{"compound": "molybdenum nickel boride MoNiB2", "space_group": "Pnma, orthorhombic", "system": "(001) facet, t_film = 13.4 Å", "method": "GGA-PBEsol", "N(E) within ~0.2 eV of EF [states/eV per atom]": 0.323}